- monoclinic In2Ga3N5 (space group Cm, monoclinic), neutral Ga-on-In antisite (site 2 of 2), 30-atom cell, from the pure elements: WC (remark: doubtful: it includes the strain energy of another functional's geometry) defect formation enthalpy ΔH_f -1.60 eV
- tetragonal Ti5Co4Al (space group P4/mmm, tetragonal): r²SCAN (remark: doubtful: it relaxed to a cell whose proportions differ from the given one's by over 8%) ΔE_f -0.42 eV/atom
- tetragonal MoCo8 (space group I4/mmm, tetragonal): r²SCAN (remark: doubtful) ΔE_f 0.12 eV/atom
- orthorhombic WMo11 (space group Immm, orthorhombic), neutral Mo monovacancy (site 5 of 5), 24-atom cell: HSE06 density of states N(E) averaged over approximately E_F ± 0.4 eV 0.519 states/eV per atom